Fe-Co compound Fe$_3$Co$_5$ (No. 156), substitutional gold impurity at the cobalt site (site 1 of 5), 20% Au-doped by PBEsol+SOC (remark: doubtful) => net spin magnetic moment per cell 14.38 μB
TiMnIrSn (F-43m), neutral Sn-on-Mn antisite, 32-atom cell by LAK (remark: doubtful: the moment doesn't fit the electron count, so bands are partly filled on this k-mesh) => net spin magnetic moment per cell 20.64 μB, maximum atom-resolved spin moment 3.438 μB
Hf2Zr2S3Se5 (P1), As substituting for Se (site 4 of 5), 1 in 10 by r²SCAN+D3(BJ) (remark: doubtful) => net spin magnetic moment per cell 0.330 μB, maximum atom-resolved spin moment 0.082 μB
Cu$_2$K$_4$RaRb$_5$Sb$_4$ (No. 8), near configuration by PBEsol (remark: doubtful: the moment doesn't fit the electron count, so bands are partly filled on this k-mesh) => net spin magnetic moment per cell 0.796 μB, maximum atom-resolved spin moment 0.035 μB
Pb$_3$MgSe$_2$Te$_2$ (No. 160), substitutional antimony impurity at the selenium site (next to 3 Mg and 3 Pb), substituted fraction x = 1/8 by EV93 (remark: doubtful: the moment doesn't fit the electron count, so bands are partly filled on this k-mesh) => net spin magnetic moment per cell 0.824 μB, maximum atom-resolved spin moment 0.132 μB
AlGa$_7$As$_7$Sb (No. 160), neutral vacancy on the gallium sublattice (site 4 of 7), supercell size: 48 atoms by HSE06 (remark: doubtful) => net spin magnetic moment per cell 1 μB, maximum atom-resolved spin moment 0.269 μB
SiS$_2$, substitutional gallium impurity at the silicon site in a sheet, 4.17% Ga-doped by r²SCAN+rVV10 => net spin magnetic moment per cell 1 μB, maximum atom-resolved spin moment 0.134 μB
layered NbLiO$_2$, substitutional cadmium impurity at the niobium site, substituted fraction x = 1/8 by r2SCAN (remark: doubtful) => net spin magnetic moment per cell 0.215 μB, maximum atom-resolved spin moment 0.030 μB
ZnO (F-43m), Fe substituting for Zn, 1 in 16 by r²SCAN+rVV10 (remark: doubtful: the moment doesn't fit the electron count, so bands are partly filled on this k-mesh) => net spin magnetic moment per cell 4.477 μB, maximum atom-resolved spin moment 3.638 μB
Cs$_4$Cu$_2$SbBi (No. 38), neutral vacancy on the antimony sublattice, supercell size: 32 atoms by PBEsol => net spin magnetic moment per cell 0.996 μB, maximum atom-resolved spin moment 0.027 μB
CrMn2AuN (P2), Sb substituting for Au, 1 in 6 by HSE06 => net spin magnetic moment per cell 0.750 μB, maximum atom-resolved spin moment 3.895 μB
wolframite NbInO$_4$, substitutional ruthenium impurity at the indium site, substituted fraction x = 1/4 by r2SCAN => net spin magnetic moment per cell 1 μB, maximum atom-resolved spin moment 0.712 μB
ilmenite-type VCuO$_3$ (No. 148), substitutional titanium impurity at the copper site, substituted fraction x = 1/8 by PBEsol => net spin magnetic moment per cell 3 μB, maximum atom-resolved spin moment 0.459 μB
Ba3SiO5 (P-43m), Bi substituting for Si, 1 in 4 by AM05 => net spin magnetic moment per cell 1 μB, maximum atom-resolved spin moment 0.188 μB
BaSi$_2$TeO$_8$ (No. 12), substitutional bismuth impurity at the silicon site, substituted fraction x = 1/6 by r2SCAN => net spin magnetic moment per cell 1 μB, maximum atom-resolved spin moment 0.565 μB
Li3PS4 (Pmn21), I substituting for S (site 2 of 3), 1 in 16 by r²SCAN+D3(BJ)-ATM => net spin magnetic moment per cell 1 μB, maximum atom-resolved spin moment 0.264 μB
LiNbO3-type MgTiO3 (R3c), Na substituting for Mg, 1 in 8 by r2SCAN => net spin magnetic moment per cell 1 μB, maximum atom-resolved spin moment 0.132 μB
gallium niobium oxide GaNbO$_4$ (No. 12), substitutional lead impurity at the gallium site, substituted fraction x = 1/6 by SOGGA => net spin magnetic moment per cell 1 μB, maximum atom-resolved spin moment 0.267 μB
Cd4Zn3SeTe6 (R3m), Bi substituting for Te (site 3 of 6), 1 in 18 by HSE06 (remark: doubtful: a missing or small moment may come from starting with too little spin, or none) => net spin magnetic moment per cell 0.000 μB, maximum atom-resolved spin moment 0.000 μB
BaCuP2O7 (P-1), K substituting for Ba, 1 in 4 by r2SCAN => net spin magnetic moment per cell 3 μB, maximum atom-resolved spin moment 0.620 μB
cesium chloride CsCl$_2$ (No. 139), neutral interstitial hydrogen atom, supercell size: 30 atoms by EV93 => net spin magnetic moment per cell 1 μB
lithium silver chloride LiAgCl$_2$ (No. 122), substitutional selenium impurity at the chlorine site, substituted fraction x = 1/16 by LDA => net spin magnetic moment per cell 1 μB, maximum atom-resolved spin moment 0.353 μB
sodium gold hafnium telluride NaAu$_3$HfTe$_4$ (No. 215), neutral vacancy on the hafnium sublattice, supercell size: 36 atoms by PBEsol (remark: doubtful: the moment doesn't fit the electron count, so bands are partly filled on this k-mesh) => net spin magnetic moment per cell 1.064 μB, maximum atom-resolved spin moment 0.086 μB
Zn$_4$K$_2$SrRb$_5$Ge$_4$ (No. 8), long dopant–dopant distance by r²SCAN+rVV10 (remark: doubtful) => net spin magnetic moment per cell 0.000 μB
Cu2ZnGeTe4 (I-4), Cr substituting for Ge, 1 in 4 by r²SCAN+rVV10 (remark: doubtful: the moment doesn't fit the electron count, so bands are partly filled on this k-mesh) => net spin magnetic moment per cell 2.229 μB, maximum atom-resolved spin moment 3.336 μB
Ni$_2$GeO$_4$ (No. 141), substitutional iron impurity at the nickel site, substituted fraction x = 1/8 by r2SCAN => net spin magnetic moment per cell 18 μB, maximum atom-resolved spin moment 3.646 μB
wurtzite GaP (No. 186), substitutional titanium impurity at the gallium site, substituted fraction x = 1/18 by BLYP => net spin magnetic moment per cell 1 μB, maximum atom-resolved spin moment 0.771 μB
monoclinic TiBa$_2$O$_4$, substitutional sodium impurity at the barium site (6-fold site), substituted fraction x = 1/8 by r2SCAN => net spin magnetic moment per cell 1 μB, maximum atom-resolved spin moment 0.553 μB
NiSeO$_3$ (No. 62), neutral vacancy on the oxygen sublattice (3-fold site), supercell size: 40 atoms by r2SCAN (remark: not the ground state) => net spin magnetic moment per cell 16 μB, maximum atom-resolved spin moment 1.707 μB
tetragonal TiSrO$_3$, substitutional carbon impurity at the oxygen site (4-fold site), substituted fraction x = 1/24 by PBEsol => net spin magnetic moment per cell 2 μB, maximum atom-resolved spin moment 0.974 μB
vanadium selenide VSe (No. 63), substitutional cobalt impurity at the vanadium site, substituted fraction x = 1/16 by r2SCAN => net spin magnetic moment per cell 0.000 μB, maximum atom-resolved spin moment 2.522 μB
Zn$_7$CdS$_7$Se (No. 156), substitutional bromine impurity at the selenium site, substituted fraction x = 1/4 by PBEsol (remark: doubtful: the moment doesn't fit the electron count, so bands are partly filled on this k-mesh) => net spin magnetic moment per cell 0.556 μB, maximum atom-resolved spin moment 0.043 μB